Calculated properties

At the r2SCAN level, FeRu<sub>5</sub>Al<sub>6</sub> (Immm) shows a magnetic moment per atom of 0.00 μB per atom.

At the r2SCAN level, BeV2O6 (C2/c) shows a conduction-band density-of-states effective mass of 4.5 m_0, a conduction band effective density of states N<sub>c</sub> at 300 K of 2.4e+20 per cm³, an E<sub>CB2</sub> − E<sub>CB1</sub> of 0.00 eV, a hole effective mass m<sub>h</sub>* of 5.1 m_0, an effective hole mass for density of states calculations of 7.8 m_0 and an effective DOS N<sub>v</sub> (T = 300 K) of 5.5e+20 per cm³.

At the r2SCAN+rVV10 level, LaGaSe<sub>2</sub> (C2) shows an E_above_hull of 51 meV atom⁻¹, an atomisation energy per atom of 4.76 eV atom⁻¹ and a ρ<sub>calc</sub> of 6.18 g/cc.

At the r2SCAN+rVV10 level, C<sub>14</sub>H<sub>38</sub>N<sub>8</sub>NiO<sub>12</sub> (P-1) shows a formation energy per atom of -0.46 eV atom⁻¹.

At the r2SCAN+rVV10 shifted to the HSE06 gap level, Cu<sub>2</sub>HgSiTe<sub>3</sub>Se (Cm) shows a calculated absorption onset energy minus bandgap of 0.21 eV, an absorption threshold for vertical transitions at α = 10 μm⁻¹ of 1.83 eV, an α<sub>dir</sub>(589 nm) of 18 per μm and an ideal PCE at 0.5 μm absorber thickness (direct transitions only) of 20.2 %.

At the r2SCAN level, Rh₂DyGe₂ (I4/mmm, No. 139) shows a Drude plasma energy ħΩ_p of 4.07 eV, a root mean square (RMS) electron velocity on the Fermi surface of 4.63 ×10⁵ m/s, an interconnect figure of merit ρλ of 16.2 ×10⁻¹⁶ Ω m², a min. plasma freq. of 3.43 eV, a maximum plasma energy ħω_p of 5.11 eV and a ρλ product along the best axis of 11.2 ×10⁻¹⁶ Ω m².

According to r2SCAN, Sc<sub>3</sub>AgZn<sub>8</sub> (R3m) has an intensity reflection coefficient at 450 nm of 52 %, an intensity reflection coefficient at 550 nm of 57 %, an intensity reflection coefficient at 633 nm of 65 % and an intensity reflection coefficient at 650 nm of 66 %.

According to r2SCAN+rVV10 shifted to the HSE06 gap, Cs<sub>2</sub>NdGdS<sub>4</sub> (P-3m1) has a static refractive index n(0) of 2.19, a clamped-ion dielectric permittivity ε(∞) of 4.80, a RI at 589 nm of 2.30, a double refraction at long wavelengths of 0.068, a birefringence at 589 nm of 0.087 and a V-number of 14.